DFT results

reaction CH3C(CH2)CHC(CH2)(CH3)O* → dmpd* + O* on Ru(10-15), dmpd: 2,4-dimethylpentadienyl | rev-vdW-DF2 (remark: this method missed its lab check) | activation barrier from the adsorbed reactant 0.61 eV
intermediate of the gas-phase ligand exchange Ir(acac)(CO)2 + SiCl4 → IrCl(CO)2 + SiCl3OC(CH3)(CHC(CH3)(O)), singlet, with both the old and the new bonds; acac: acetylacetonate | PBE0-D3(BJ)//ωB97X-D3(BJ) (remark: not checked against measurements) | enthalpy at 298 K relative to the separated reactants 47.0 kJ/mol
gaseous TeOBr2, name: dibromooxotellurium | binary-encounter-Bethe (BEB) theory on Hartree-Fock orbitals with an ωB97M-V threshold (remark: not checked against measurements) | peak total electron-impact ionization cross section 12.7 Å² | electron energy at the peak of the ionization cross section 69 eV
Ta(NH$_{3}$)I* dissociation into TaI* + NH$_{3}$* on the nitrogen-terminated (10-11) surface of ε-TaN | rev-vdW-DF2 | Ta-N distance in the transition state (breaking bond) 3.17 Å | magnitude of the transition state's imaginary frequency (rigid slab) 45 cm-1 | net Bader charge on the adsorbate in the transition state 0.65 e | zero-point correction to the forward barrier -0.02 eV